MS2 gives YPtCu (Pnma) an energy of formation of -0.77 eV/atom. r²SCAN gives Sr$_2$Pb (Cmce) an energy of formation of -0.69 eV/atom. r²SCAN predicts that KB3S5 (C2) has an energy of formation of -0.71 eV/atom. r²SCAN gives ReRu$_2$Al$_3$Ge$_2$ (P4/mmm) an energy of formation of -0.47 eV/atom. r2SCAN+U+rVV10 gives TaVO5 (Pnma) an energy of formation of -2.72 eV/atom. r²SCAN predicts that ZrTi$_3$N$_3$ (C2/m) has an energy of formation of -1.72 eV/atom. r2SCANh predicts that LiMg6InO8 (Fm-3m) has an energy of formation of -2.70 eV/atom. r²SCAN gives RaIn$_4$Se$_7$ (C2/c) an energy of formation of -0.95 eV/atom. r²SCAN gives rhombohedral tetraaluminium tricarbide (R$\bar{3}$m) an energy of formation of -0.22 eV/atom. As measured, Al4C3 (R-3m) has a formation enthalpy of -209 kJ/mol, or -0.309 eV/atom (298 K). r²SCAN gives Ba$_2$YBiO$_6$ (C2/m) an energy of formation of -2.67 eV/atom. r²SCAN gives LaTmSc$_2$O$_6$ (Pmc2$_1$) an energy of formation of -3.85 eV/atom. r2SCAN+U predicts that barium hypomanganate (Ba$_3$Mn$_2$O$_8$) (R$\bar{3}$m) has an energy of formation of -2.46 eV/atom. r²SCAN gives BaCa(O2)2 (P-1) an energy of formation of -2.05 eV/atom. r²SCAN predicts that Th3P4-type trihafnium tetranitride has an energy of formation of -1.82 eV/atom. r²SCAN gives LaBi3Ge3Se9S3 (R3c) an energy of formation of -0.60 eV/atom. r²SCAN gives Mo$_3$Bi$_2$ (I4/mmm) an energy of formation of 0.24 eV/atom. r2SCAN+U gives nickel(IV) oxide (NiO$_2$) (Pa$\bar{3}$) an energy of formation of -0.81 eV/atom. r²SCAN gives Ba2Hf3O8 (C2/m) an energy of formation of -3.58 eV/atom. r2SCAN+rVV10 predicts that In7As5S3 (P3m1) has an energy of formation of -0.42 eV/atom. vdW-DF3-opt2 predicts that Ge$_2$TeSe$_2$ (P4/nmm) has an energy of formation of -0.12 eV/atom. r²SCAN predicts that Rb$_3$Ca$_2$VMo$_2$O$_{12}$ (C2) has an energy of formation of -2.60 eV/atom. r2SCAN+rVV10 predicts that SiOF$_6$ (Cm) has an energy of formation of -2.13 eV/atom. HSE predicts that IrBO$_3$ (P6$_3$/m) has an energy of formation of -1.38 eV/atom. r²SCAN gives LuBiTe3 (Fddd) an energy of formation of -0.89 eV/atom. r²SCAN gives W$_5$Pd$_2$Si$_{10}$Bi$_2$ (I4/mmm) an energy of formation of -0.21 eV/atom. r²SCAN gives LiSr$_2$La$_3$Al$_2$Ta$_2$O$_{15}$ (R$\bar{3}$c) an energy of formation of -3.40 eV/atom. r²SCAN predicts that KNaEuNbO$_5$ (P4/nmm) has an energy of formation of -2.77 eV/atom. HSE predicts that Cs$_2$Hg$_2$ZnSnSb$_4$ (Pmn2$_1$) has an energy of formation of -0.28 eV/atom. r2SCAN+rVV10 predicts that HgMo$_2$Te$_4$ (P$\bar{3}$m1) has an energy of formation of -0.24 eV/atom. r2SCAN+rVV10 gives Ga$_3$N$_2$O$_2$F$_{11}$ (P2$_1$/c) an energy of formation of -2.11 eV/atom. r²SCAN gives Cd$_2$Ge$_2$AsP$_3$ (Pc) an energy of formation of -0.16 eV/atom. r²SCAN gives L12 Cu3Ag (Pm-3m) an energy of formation of 0.10 eV/atom.